With r2SCAN+rVV10 with HSE06 band edges, we obtain for F$_{S}$ in InP$_3$Rb$_6$S$_{14}$ (space group C2/c) (8f site at (0.07, 0.05, 0.35), most favorable growth conditions for the defect) a formation energy with Fermi level in mid gap of 0.95 eV.